When Ba2ZrTiO6 in Pmm2 (+3% biaxial strain in the (001) plane) is calculated with PET-MAD-S 1.6 (machine-learned potential), the atomic volume is 14.5 Å^3/atom.
When Cu$_{2}$Pt in #139 is calculated with GGA-PBEsol, the basal-plane ρλ is 7.290 10⁻¹⁶ Ω m² and the c-axis resistivity scaling figure of merit (ρ$_{0λ}$) is 10.22 10⁻¹⁶ Ω m².
We ran SevenNet-0 (machine-learned potential) on Zn$_{3}$SeTe$_{2}$ in #156 (-2% (0001) biaxial strain) and found that its strain energy per atom is 5.853 meV/atom and its ⟨σ$_{∥}$⟩ (tension positive) is -1.724 GPa.
We ran GGA-PBEsol on ordered Sn$_{0.5}$Si$_{0.5}$C in #160 and found that its directional harmonic mean hole mass ⟨1/m$_{h}$*⟩⁻¹ is 0.405 mₑ, its G$_{VRH}$ is 117.1 GPa, its aggregate Young's modulus Y (VRH) is 285.4 GPa, its stiffness matrix element C11 is 342.4 GPa and its stiffness matrix element C12 is 88.97 GPa.
We ran GGA-PBEsol on Ta2NbTiN4 in P3m1 (+1% biaxial strain in the (0001) plane) and found that its DOS near E$_{F}$ (about ±0.4 eV) is 0.318 states/eV per atom, its strain energy per atom is 4.716 meV/atom and its ⟨σ$_{∥}$⟩ (tension positive) is 7.188 GPa.
We ran GGA-PBEsol on MoWTaN$_{3}$ in #146 and found that its atomic volume is 10.2 Å^3/atom.
When ZnPtHf$_{4}$ in #12 (keeping the Hf$_{4}$PtCd lattice) is calculated with DFT-LDA, the DOS near E$_{F}$ (about ±0.2 eV) is 0.663 states/eV per atom.
When AlIn$_{2}$N$_{3}$ in #36 is calculated with GGA-PBEsol, the electron band mass is 0.11 mₑ.
When ordered Sc$_{0.5}$Al$_{0.5}$N in #156 (biaxially strained by +3% in the (0001) plane, cell otherwise fixed) is calculated with GGA-PBE, the minimum optical phonon frequency ω$_{min}$ at the Γ point (imaginary modes negative) is 211.0 1/cm and the average ε$_{∞}$ is 5.958.
When elpasolite YNaCs$_{2}$Br$_{6}$ in #225 is calculated with MACE-MPA-0 (machine-learned potential) (remark: without LO-TO splitting), the ω$_{max}$(Γ) is 189 1/cm.
We ran GGA-PBE on a 2D slab of PtPbSe$_{4}$ and found that its electron affinity is 5.25 eV.
We ran r²SCAN on α-quartz SiO2 in P3221 (at 6 GPa) (remark: doubtful) and found that its directional harmonic mean hole mass ⟨1/m$_{h}$*⟩⁻¹ is 3.355 mₑ.
We ran r²SCAN on Bi$_{5}$Sb$_{3}$Te$_{12}$ in #6 and found that its theoretical VBM–CBM gap is 0.72 eV.
When BiCuCl$_{4}$ in #166 is calculated with r²SCAN, the enthalpy of formation is -0.73 eV/atom.
When TiGeO$_{4}$ in #30 is calculated with LAK (remark: doubtful: it includes the strain energy of another functional's geometry), the enthalpy of formation is -2.63 eV/atom.
When SnSi$_{2}$Ge$_{3}$ in #21 is calculated with GGA-PBEsol, the lattice parameter a is 5.729 Å, the unit cell dimension b is 17.17 Å, the unit-cell parameter c is 5.742 Å, the crystallographic density D$_{x}$ is 4.617 g/cm³, the mean nearest-neighbour distance is 2.451 Å and the distance from germanium to the closest atom in its first coordination shell is 2.419 Å.